DFT results

Compound, Space group, System, Method, Remark, Result
m-hafnia, -, "Sc_Hf–C_O complex, charge 0, spin 1/2, on the O site with 3 Hf at a mean 2.08 Å, about C1 symmetry, nucleus: O with 4 Hf at 2.16 to 2.24 Å, 2.64 Å from the atom with the most spin", r2SCAN on HSE06 geometries, in a test radical the isotropic part was over 25% off the all-electron value, "¹⁷O isotropic hyperfine coupling constant -14.9 MHz; axial component of the ¹⁷O hyperfine tensor, (A∥ − A_iso)/2 -4.84 MHz"
sapphire (aluminum oxide), -, "H_i–Zn_Al complex, net spin 1 μB at charge -1 and 0 μB at charge -2", DD-r2SCAN, one charge is never the lowest (negative U); the pair isn't bound at some charges; such values missed their lab check, "vertical emission energy for radiative electron capture at charge state -1 1.48 eV; vertical defect-to-conduction-band transition energy, initial charge -2 5.98 eV; vertical emission energy for radiative capture of a hole by the defect in charge state -2 4.17 eV; vertical valence-band-to-defect transition energy, initial charge -1 8.67 eV"
InP, F-43m, "recoiling P atom, bonded to 4 In, 144-atom cell at 0 K, kicked along [-0.08 -1 -0.75], 33° from pointing at a bonded neighbour, on a line that passes 0.7 Å from the P atom 4.1 Å ahead, one trajectory after a recoil of 15.7 eV", r2SCAN molecular dynamics, -, displacement of the primary knock-on atom from its lattice site at 436.54 fs 4.12 Å; displacement of the primary knock-on atom from its lattice site at 650.5 fs 4.01 Å; displacement of the primary knock-on atom from its lattice site at 976.59 fs 3.89 Å
an N vacancy near the interface of SiO2 on GaN(1-100), -, "3.3 Å into the GaN from interface 1, at a site bonded to 4 Ga, Fermi level at the VBM of GaN, against N2 molecules", HISS, one site in one model; not checked against measurements, E_f (q = +3) -1.42 eV; E_f (q = +2) -0.44 eV; E_f (q = +1) 0.49 eV; E_f (q = 0) 4.00 eV; E_f (q = -1) 7.46 eV
molybdenum disilicide, "I4/mmm, #139", point defect Sc_Mo, optB86b-vdW on r2SCAN geometries, not checked against measurements; may not be converged with the cell's size, heat of solution of scandium (references: bulk Sc and bulk Mo) 1.44 eV
Al2Sc, Fd-3m, interstitial N next to a vacancy of Al, PBEsol + defect scattering theory, not checked against measurements, specific residual resistivity (dilute limit) 39.2 μΩ cm per at.%
C, Fd-3m, "Ga on C's site, charge +1, spin 1, about C3v symmetry, nucleus: C with 3 C at 1.51 Å and 1 Ga at 1.76 Å, 2.95 Å from the atom with the most spin", r2SCAN on HSE06 geometries, probably depends on the cell's size; in a test radical the isotropic part was over 25% off the all-electron value, "A_iso(¹³C) -2.67 MHz; dipolar part of the ¹³C hyperfine interaction, (A∥ − A_iso)/2 -0.69 MHz"
the aqueous equilibrium [Mg(C6H6O7)(H2O)3] ⇌ [Mg(C6H5O7)(H2O)3]⁻ + H⁺, -, "ligand, in any protonation state: citrate", r2SCAN-D4/SMD//B3LYP-D4 with 12 explicit outer waters, the same calculation in ωB97M-V/SMD missed its lab check; the method's mean absolute error on like measurements is 2.6 log units, acid dissociation exponent at 25 °C -0.2
restructured model of amorphous Si3N4 containing NH2 and NH, -, "recoil ejection of N from the surface, kick along the outward normal to the N atom, which has 3 N-Si bonds to the surface and lies 2.80 Å below the highest atom, 1.16 nm² cell at 0 K", r²SCAN, a learned potential made the glass, mean length of its N–Si bonds with the surface prior to the kick 1.74 Å; initial Bader charge of the N recoil atom -2.30 e; average QTAIM charge of the Si atoms directly bonded to it before the impulse 3.06 e
ZnO, P63mc, "wurtzite structure, under a constant hydrostatic pressure of 8 GPa, in tension along [2-1-10], other stresses relaxed, stress and strain counted from the hydrostatic state", GGA-PBEsol, -, true stress at 1% tensile strain 0.97 GPa; true stress at 2.5% tensile strain 2.36 GPa; true stress at 5% tensile strain 4.59 GPa; true stress at 7.5% tensile strain 6.73 GPa; true stress at 10% tensile strain 8.68 GPa; true stress at 12.5% tensile strain 10.1 GPa
monoclinic zirconium dioxide, -, "O_i–Ti_Zr complex, charge 0, atom: Zr with 8 O at 2.08 to 2.29 Å, 2.2 Å from the defect", r2SCAN ΔSCF, "such values missed their lab check, which had only other elements", Zr 3d core-level shift relative to the perfect crystal 0.14 eV; initial-state contribution to the Zr 3d core-level shift relative to the perfect crystal 0.21 eV; final-state contribution to the Zr 3d core-level shift relative to the perfect crystal -0.07 eV
(0001) face of 4H-SiC with each surface silicon capped by a single OH group, -, "band of the Si-O stretch of OH bonded to Hf and Si (2 modes per cell) at the reacting site after the step O-H* + HfCl4 → O-HfCl3* + HCl, 1.0 nm² cell", r2SCAN+rVV10, an idealized termination; the product may have lower forms, intensity-weighted ⟨ν̃_harm⟩ 771 1/cm; harmonic band position after H → D exchange 750 1/cm
indium gallium zinc oxide, "R3m, #160", "point defect Ag_Ga, ordered model, neutral, 1e20 defects/cm³, averaged over directions", PBEsol (partly with r2SCAN force constants) + T-matrix and Boltzmann transport, "the same calculation in r2SCAN missed its lab check; the real, disordered material conducts heat much less well", "lattice thermal conductivity at 300 K with defect scattering from the mass difference only 22.2 W m-1 K-1; κL (300 K, defect IFC perturbation only) 19.5 W m-1 K-1"
CuZn, "Pm-3m, #221", "(110) cleavage, cut between atomic planes 2.06 Å apart, with Cu and Zn outermost on both sides", r²SCAN, -, "unrelaxed separation energy at an opening displacement of 1.05 Å 1.638 J/m²; unrelaxed separation energy at an opening displacement of 1.4 Å 2.070 J/m²; unrelaxed separation energy at an opening displacement of 1.9 Å 2.418 J/m²; unrelaxed separation energy at an opening displacement of 2.6 Å 2.610 J/m²; unrelaxed separation energy at an opening displacement of 3.6 Å 2.698 J/m²; ideal work of separation (rigid, fully separated) 2.717 J/m²"
(V_O + 2H) defect near the interface of Al2O3 with the GaN(0001) substrate, -, "0.8 Å into the amorphous Al2O3 from interface 1, the Ga face, (0001), of GaN against Al2O3", HSE, one site in one model; this method missed its lab check, "Fermi contact coupling of 1H at the atom carrying the most spin, charge state +1 565.1 MHz"
amorphous indium zinc oxide with an atomic In:Zn ratio of 2:1, -, "Zn atom (bonded to 5 O at 1.99 to 2.27 Å), defect-free, quenched sample 4", HSE06 on r2SCAN geometries, such values missed their lab check; a learned potential made the glass, ⁶⁷Zn quadrupolar coupling constant C_Q 14.3 MHz
lone W adatom on 3% biaxially compressed Ag(111), -, -, transition-state theory on PBEsol with r2SCAN+rVV10's prefactor, "not checked against measurements; only a scale, as the barrier is under 3 kT", per-path rate constant for hopping in the lowest-barrier direction at 25 °C 4.1e+11 s⁻¹; per-path rate constant for hopping in the lowest-barrier direction at 100 °C 4.9e+11 s⁻¹; per-path rate constant for hopping in the lowest-barrier direction at 250 °C 6e+11 s⁻¹; per-path rate constant for hopping in the lowest-barrier direction at 400 °C 6.7e+11 s⁻¹
aluminum nitride, -, "Ca_Al–Be_Al complex, in its lowest form at each charge", HSE, not checked against measurements, "algebraically smallest eigenvalue of Pij, the elastic dipole tensor, in the 0 charge state (positive if the crystal expands) -0.1 eV; median of the three elastic dipole tensor eigenvalues for the defect with charge 0 (positive when the crystal tends to expand) 8.2 eV; P1 in the 0 charge state (elastic dipole principal values ordered P1 ≥ P2 ≥ P3, positive for dilatation of the crystal) 16.4 eV"
bilayer of H-WSTe (S-W-Te from the bottom) on H-WSTe (Te-W-S from the bottom) sliding from AbA BaB to AbA CbC stacking, -, "sites lettered from the bottom, anions in capitals", optB86b-vdW, not checked against measurements; sensitive to the choice of valence shells, interlayer binding energy (in AbA CbC stacking) 24.67 meV/Å²; barrier to interlayer slip out of AbA CbC stacking 16.29 meV per unit cell; sliding barrier per area (out of AbA CbC stacking) 1.683 meV/Å²; interlayer slip barrier from AbA BaB stacking 13.82 meV per unit cell; peak interlayer shear stress (out of AbA CbC stacking) 455 MPa
"Si(100)-(2×1), with one H on each dimer atom", -, "reaction Si-H* + SiH3(NMe2) → Si-SiH3* + HNMe2 (ligand exchange on a hydrogen-ended surface), 1.18 nm² cell", HSE06-D3(BJ)//r2SCAN+rVV10, not checked against measurements, "E_ads before reaction (negative = bound) -0.49 eV; energy of the separated products relative to the separated reactants -0.09 eV; ΔE (separated reactants → adsorbed products, before desorption) -0.38 eV; energy cost of releasing the product molecule from the surface into the gas phase 0.29 eV"
m-phase Hf0.75Zr0.25O2 (P21/c) with a titanium content of 6.25% of all cations, -, "stress-free, one quasi-random Hf23Zr7Ti2O64 cell", GGA-PBEsol, not checked against measurements, average high-frequency dielectric constant ε∞ 5.17
HfSiO4, I41/amd, "P on Si's site next to a vacancy of Hf, charge 0, spin 1/2, about C1 symmetry, nucleus: O with 1 Si at 1.63 Å and 2 Hf at 2.10 to 2.33 Å, 2.76 Å from the atom with the most spin", PBEsol on HSE06 geometries, "this charge is never the stable one; the sign means little, as η is near 1", oxygen-17 quadrupole coupling constant (QCC) 2.54 MHz
alpha-quartz silica, "P3_221, #154", "Zr_Si–S_O complex, charge +3, spin 1/2, about C1 symmetry, nucleus: O with 1 Si at 1.66 Å and 1 Zr at 1.88 Å, 2.92 Å from the atom with the most spin", HSE, -, site-projected net spin of p character (PAW sphere) 0.010 electrons
S on O's site near the interface of amorphous HfO2 on monolayer MoS2, -, "1.2 Å into the amorphous HfO2 from interface 1, at a site bonded to 3 Hf", TASK, one site in one model; includes a wider rearrangement of the stack; not converged with the cell's size; the same calculation in HSE06 missed its lab check, "effective electron correlation energy, U_eff, of the defect in charge state +5 0.10 eV; effective electron correlation energy, U_eff, of the defect in charge state +4 1.56 eV; effective electron correlation energy, U_eff, of the defect in charge state +3 -1.71 eV; effective electron correlation energy, U_eff, of the defect in charge state +2 0.74 eV"
Ni2Al3, P-3m1, "free-standing 1.11 nm thick (10-10) film, 10 atomic layers, both faces Al-terminated", RPBE on rescaled r2SCAN geometries, not checked against measurements, "energy per atom relative to the bulk crystal at 0 K (excess atoms referenced to Al metal) 0.212 eV/atom; excess energy normalised by nominal surface area (T = 0 K, extra atoms referred to aluminum metal) 1.35 J/m²"
the aqueous equilibrium [Ca(C2H5O7P2)(H2O)6]⁻ ⇌ [Ca(C2H4O7P2)(H2O)5]²⁻ + H2O + H⁺, -, "ligand, in any protonation state: 1-hydroxyethane-1,1-diphosphonate", LC-ωPBE-D3(BJ)/SMD//B3LYP-D4 with no outer waters and a literature proton hydration energy, the same calculation in ωB97M-V/SMD missed its lab check; the method's mean absolute error on like measurements is 4.1 log units, acid dissociation exponent at 25 °C 11.2
reaction Co(EtCp)2* → Co(cyclo[C(CHCH3)CHCHCHCH])(EtCp)* + H* on Si-terminated CoSi2(111) precovered with 16.1 Si per nm², -, 1.49 nm² cell, optB88-vdW//rev-vdW-DF2, the same calculation in rev-vdW-DF2 missed its lab check on clean surfaces' barriers; it binds differently on the clean surface, ΔETS relative to the clean surface (gas-phase reference for both) -0.04 eV
the reaction Cu(vtms)* → Cu* + vtms* on Cu(111), -, "vtms: vinyltrimethylsilane, SiC5H12", rev-vdW-DF2, this method missed its lab check; DFT didn't follow the whole path, reaction barrier measured from the adsorbed reactant 0.81 eV
F-exchanged Ge(100)-(2×1):Cl (one Cl per dimer atom) with 4.7 Cl per nm² converted to F, -, "removal of one surface atom as GeF4(g), 1.28 nm² cell", rev-vdW-DF2//r2SCAN+rVV10, not checked against measurements; an upper bound, "removal energy of the most easily removed site found, with surface species providing any ligands 2.69 eV"
(001)-oriented polar orthorhombic Hf0.5Zr0.5O2 (space group Pca2_1) between short-circuited titanium-terminated TiN(111) electrodes, -, "8 cation planes thick, ordered alloy, rock-salt TiN strained to fit the film, abrupt single-domain model, polarization counted from cubic fluorite, with 1/2 O removed and 1/2 F added for each outermost cation at its top interface, polarized away from the top interface", r2SCAN+rVV10, not checked against measurements; the film became distorted at an interface, mid-film out-of-plane polarization as a fraction of the bulk value 90 %
polar orthorhombic Hf0.5Zr0.5O2 (space group 29) with cation-site Lu at 6.25% and compensating O vacancies on 1.56% of the O sublattice, -, "clamped to the polar phase's (111) plane at +2% biaxial strain, in its own lowest orientation, one quasi-random Hf15Zr15Lu2O63 cell", HSE06 on r2SCAN+rVV10 geometries, not checked against measurements, ΔE vs. polar Pca21 film 0.0 meV per formula unit
ordered Mg0.5Zn0.5Se, "P-4m2, #115", "point defect Sn_Mg, an ordered alloy", HSE, -, emission bandwidth at 300 K for hole capture by a center of charge +1 0.43 eV